1. wurtzite AlN in P63mc, Ca on Al's site next to Mg on Al's site, charge 0, spin 1, about Cs symmetry, nucleus: Al with 4 N at 1.86 to 1.94 Å, 1.94 Å from the atom with the most spin: r2SCAN on HSE06 geometries (remark: the ground state is unsure; the isotropic part lacks core polarization) ²⁷Al isotropic hyperfine coupling constant -10.4 MHz, ²⁷Al anisotropic hyperfine constant b (A∥ = a + 2b) 0.38 MHz
2. alpha-Al2O3 in #167, substitutional Ca impurity at the Al site (Ca_Al), charge +1, spin 1, about C1 symmetry, nucleus: Al with 6 O at 1.80 to 2.16 Å, 2.16 Å from the atom with the most spin: DD-PBE0 on HSE06 geometries (remark: the isotropic part lacks core polarization) ²⁷Al isotropic hyperfine coupling constant -13.3 MHz, ²⁷Al anisotropic hyperfine constant b (A∥ = a + 2b) 0.35 MHz